Computed values

Q: What does r²SCAN+rVV10 give for the (001) facet of tetragonal Cd1 Cs4 Hg1 Sn2 in P4_2/m?
A: The ionization potential (IP) is 1.68 eV.

Task: estimate the DFT (r2SCAN) result for orthorhombic Ag1 Al4 Ga1 in Cmcm.
Answer: width of the photon-energy interval showing hyperbolic behaviour 0.00 eV, chroma C* 0.0, color coordinate L* 95, CIE a* 0.00, yellowness (b*) 0.0 and smallest principal value of ħω_p 6.82 eV

Q: What does TASK give for MgGeAs2 in I-42d?
A: The calculated Eg,dir^TASK − Eg,fund^TASK is 0.00 eV.

Q: What does DFT (r2SCAN) give for RbGdHf2O6 in Cmc21?
A: The frequency of the lowest Γ-point optical mode is 89 cm⁻¹.

Q: What does DFT (r2SCAN) give for GaS in P-3m1?
A: The rigidity modulus is 15 GPa and the modulus of elasticity in tension is 38 GPa.

Task: estimate the G0W0 from r²SCAN result for orthorhombic In2 Na1 S3 in Immm.
Answer: Fermi-level band narrowing in r2SCAN-based single-shot GW -2 %, occupied band width W_occ (G0W0 starting from r²SCAN) 1.59 eV and quasiparticle residue ZF at the Fermi surface in G₀W₀ starting from r2SCAN 0.70

Q: What does r²SCAN+rVV10 give for half-Heusler MgNiBi in F-43m?
A: The heat of formation is -0.21 eV per atom.

Task: estimate the DFT (r2SCAN) result for ScHfB4 in Pmma.
Answer: heat of formation -1.00 eV per atom